With transition-state theory on ωB97M-V//r²SCAN+rVV10, we obtain for the reaction RuCpEt(CO)2 → Ru(C5H5)Et(CO)* + CO (RuCpEt(CO)2 = dicarbonyl(cyclopentadienyl)(ethyl)ruthenium) at a full inhibitor layer of acetic acid (bound by AcOH + OH* → C2H3O2* + H2O; 3.4 per nm²) on a-SiO₂ with a surface OH coverage of 4.1 per nm² (at a gas pressure of 10 Pa, in a 1.45 nm² simulation cell) (remark: not checked against measurements; one patch of a glass that a learned potential made; the separated products may be too high; the slab has a lower form; with estimated vibrations) a −kB d ln k_des/d(1/T) of the gaseous product at 250 °C of 0.25 eV and a decadic logarithm of the rate constant for release of the gaseous product from the surface in s⁻¹ at 250 °C of 11.9. Calculations on the reaction [C4H9S]* + HfCpCl3 → Cl* + [C4H9S]Hf(C5H5)Cl2 (HfCpCl3 = trichloro(cyclopentadienyl)hafnium) at a full inhibitor layer of butanethiol (bound by BuSH + OH* → C4H9S* + H2O; 3.3 per nm²) on amorphous HfO2 with 6.7 OH per nm² (1.19 nm² cell, gas at 10 Pa) with transition-state theory on HSE06-D3(BJ)//r²SCAN+rVV10 (remark: not checked against measurements; in the adsorbed product the ligand only bridges to the surface; one patch of a glass that a learned potential made; with estimated vibrations) yield a −kB d ln k_des/d(1/T) of the gaseous product at 250 °C of 0.93 eV and a decadic logarithm of the rate constant for release of the gaseous product from the surface in s⁻¹ at 250 °C of 10.9. With transition-state theory on r²SCAN+rVV10, we obtain for the reaction Mo(PhEt)2 → Mo(PhEt)* + PhEt (Mo(PhEt)2 = bis(ethylbenzene)molybdenum) on wurtzite-type CoO(0001) surface with a bridging OH coverage of 5.7 nm⁻² (model of the native oxide of Co) (at a gas pressure of 10 Pa, in a 1.40 nm² simulation cell) (remark: not checked against measurements) a −kB d ln k_des/d(1/T) of the gaseous product at 250 °C of 0.72 eV, a log10(A_des / s⁻¹) for the gaseous product at 250 °C of 17.4 and a decadic logarithm of the rate constant for release of the gaseous product from the surface in s⁻¹ at 250 °C of 10.4. Calculations on the reaction N-H* + MoF6 → N-MoF5* + HF on TiN(111), with a full layer of NH in the places of the next N (0.93 nm² cell, gas at 10 Pa) with transition-state theory on r²SCAN+rVV10 (remark: not checked against measurements) yield a −kB d ln k_des/d(1/T) of the gaseous product at 250 °C of 0.57 eV, a log10(A_des / s⁻¹) for the gaseous product at 250 °C of 15.5 and a decadic logarithm of the rate constant for release of the gaseous product from the surface in s⁻¹ at 250 °C of 10.0.